Computed values

Formula; System; Theory; Remark; Result
fcc Rh(100) with 7.8 H atoms per nm², deposited at random and annealed; mean of 2 samples, 116 Å² surface cell; LAK + Boltzmann transport; the same calculation in r2SCAN missed its lab check; "1 − p, with p the Fuchs specularity parameter (0 for specular reflection) 0.495; thickness-normalised excess resistivity Δρ·d for one surface of a thick film 3.27 μΩ cm nm"
clean, flat fcc Ir(310) surface; primitive surface mesh; PBEsol + Boltzmann transport; the same calculation in r2SCAN missed its lab check; "1 − p, with p the Fuchs specularity parameter (0 for specular reflection) 0.810; resistivity increase due to surface scattering times film thickness, per surface, for thick films, averaged over the direction of current flow 5.96 μΩ cm nm; one surface's contribution to (ρ − ρ_0)d in a thick film with current along [001] 5.96 μΩ cm nm; one surface's contribution to (ρ − ρ_0)d in a thick film with current along [1-30] 5.97 μΩ cm nm; unrelaxed 1 − p, with p the Fuchs specularity parameter (0 for specular reflection) 0.792; resistivity increase due to surface scattering times film thickness, per surface, for thick films with specularity set to zero 7.36 μΩ cm nm"
hcp-Ru(10-10) slab with one O atom adsorbed per supercell; terminated with the top layer 0.78 Å above the second layer, surface cell area 92 Å²; LAK + Boltzmann transport; the same calculation in r2SCAN missed its lab check; "1 − p, with p the Fuchs specularity parameter (0 for specular reflection) 0.669; resistivity increase due to surface scattering times film thickness, per surface, for thick films, averaged over the direction of current flow 4.52 μΩ cm nm; one surface's contribution to (ρ − ρ_0)d in a thick film with current along [1-210] 5.59 μΩ cm nm; one surface's contribution to (ρ − ρ_0)d in a thick film with current along [0001] 3.45 μΩ cm nm; diffuse scattering cross section per defect 19.6 Å²; increase in ρt over the clean surface, normalized to 1 defect per nm² 1.32 μΩ cm nm"
atomically flat, clean C49 TiSi2 (110) surface with Si termination; termination with the outermost layer 0.50 Å above the (Ti) layer beneath it, primitive surface unit cell; PBEsol + Boltzmann transport; "the same calculation in r2SCAN missed its lab check on pure metals; a lower electronic state was found but not used"; "1 − p, with p the Fuchs specularity parameter (0 for specular reflection) 0.851; resistivity increase due to surface scattering times film thickness, per surface, for thick films, averaged over the direction of current flow 46.36 μΩ cm nm; one surface's contribution to (ρ − ρ_0)d in a thick film with current along [001] 24.81 μΩ cm nm; one surface's contribution to (ρ − ρ_0)d in a thick film with current along [1-10] 67.91 μΩ cm nm; unrelaxed 1 − p, with p the Fuchs specularity parameter (0 for specular reflection) 0.844; resistivity increase due to surface scattering times film thickness, per surface, for thick films with specularity set to zero 54.47 μΩ cm nm"
clean, atomically smooth (211) surface of body-centered cubic molybdenum; cell cross-section parallel to the surface: 146 Å²; LAK + Boltzmann transport; the same calculation in r2SCAN missed its lab check; "1 − p, with p the Fuchs specularity parameter (0 for specular reflection) 0.364; resistivity increase due to surface scattering times film thickness, per surface, for thick films, averaged over the direction of current flow 4.32 μΩ cm nm; one surface's contribution to (ρ − ρ_0)d in a thick film with current along [1-1-1] 3.60 μΩ cm nm; one surface's contribution to (ρ − ρ_0)d in a thick film with current along [01-1] 5.03 μΩ cm nm; unrelaxed 1 − p, with p the Fuchs specularity parameter (0 for specular reflection) 0.396; resistivity increase due to surface scattering times film thickness, per surface, for thick films with specularity set to zero 11.86 μΩ cm nm"
clean, flat fcc Cu(111) surface; cell cross-section parallel to the surface: 89 Å²; LAK + Boltzmann transport; the same calculation in r2SCAN missed its lab check; "1 − p, with p the Fuchs specularity parameter (0 for specular reflection) 0.203; thickness-normalised excess resistivity Δρ·d for one surface of a thick film 2.38 μΩ cm nm; unrelaxed 1 − p, with p the Fuchs specularity parameter (0 for specular reflection) 0.203; resistivity increase due to surface scattering times film thickness, per surface, for thick films with specularity set to zero 11.74 μΩ cm nm"
clean, flat (001) facet of P21/m-structured AuAl with Al termination; cut with its top layer 1.02 Å above the next (Au) layer, primitive surface cell, cell with β = 92°; LAK + Boltzmann transport; the same calculation in r2SCAN missed its lab check on pure metals; "1 − p, with p the Fuchs specularity parameter (0 for specular reflection) 0.764; resistivity increase due to surface scattering times film thickness, per surface, for thick films, averaged over the direction of current flow 21.58 μΩ cm nm; one surface's contribution to (ρ − ρ_0)d in a thick film with current along [010] 15.16 μΩ cm nm; one surface's contribution to (ρ − ρ_0)d in a thick film with current along [100] 28.05 μΩ cm nm; unrelaxed 1 − p, with p the Fuchs specularity parameter (0 for specular reflection) 0.757; resistivity increase due to surface scattering times film thickness, per surface, for thick films with specularity set to zero 28.25 μΩ cm nm"
CsCl-type NiAl(110) with one adsorbed N atom per cell; 93 Å² surface cell; LAK + Boltzmann transport; the same calculation in r2SCAN missed its lab check on pure metals; "1 − p, with p the Fuchs specularity parameter (0 for specular reflection) 0.555; resistivity increase due to surface scattering times film thickness, per surface, for thick films, averaged over the direction of current flow 7.72 μΩ cm nm; one surface's contribution to (ρ − ρ_0)d in a thick film with current along [001] 3.71 μΩ cm nm; one surface's contribution to (ρ − ρ_0)d in a thick film with current along [1-10] 11.77 μΩ cm nm; diffuse scattering cross section per defect 30.6 Å²; increase in ρt over the clean surface, normalized to 1 defect per nm² 4.25 μΩ cm nm"
Si-terminated fluorite CoSi2(100) with a flat, clean surface; cell cross-section parallel to the surface: 113 Å²; r²SCAN + Boltzmann transport; "this method missed its lab check on pure metals; the bare face reconstructs in this cell"; "1 − p, with p the Fuchs specularity parameter (0 for specular reflection) 0.634; thickness-normalised excess resistivity Δρ·d for one surface of a thick film 10.39 μΩ cm nm; unrelaxed 1 − p, with p the Fuchs specularity parameter (0 for specular reflection) 0.066; resistivity increase due to surface scattering times film thickness, per surface, for thick films with specularity set to zero 16.38 μΩ cm nm"